Calculated properties

- amorphous InGaZnO4, O atom (bonded to 1 In, 1 Ga and 1 Zn at 1.82 to 2.12 Å), defect-free, quenched sample 8: r2SCAN with semicore states (remark: such values missed their lab check; a learned potential made the glass) C_Q(¹⁷O) 4.52 MHz